Simulation summary

- La2PdSi3 (Pmm2), +3% biaxial strain in the (001) plane, other dimensions held: PET-MAD-S 1.6 (machine-learned potential) (remark: without LO-TO splitting) highest optical phonon frequency at Γ 356 cm-1
- LaRhSi (P4/nmm): BLYP (remark: without LO-TO splitting) highest optical phonon frequency at Γ 287 cm-1
- Heusler InPd2Sc: DFT-PBEsol (remark: without LO-TO splitting) highest optical phonon frequency at Γ 214 cm-1
- MgS4Se2Zn5 (P3m1, #156), -1% biaxial strain in the (0001) plane: DFT-r2SCAN (remark: without LO-TO splitting) highest optical phonon frequency at Γ 398 cm-1